Calculated properties

When BiNbTe4 [No. 11] is calculated with vdW-DF-C09, the volume is 29.5 Å³ per atom. When Cs<sub>2</sub>ScAgCl<sub>6</sub> [P4/mmm] (33% unlike-species pairs, P4/mmm ordering) is calculated with vdW-DF-C09, the volume is 27.1 Å³ per atom.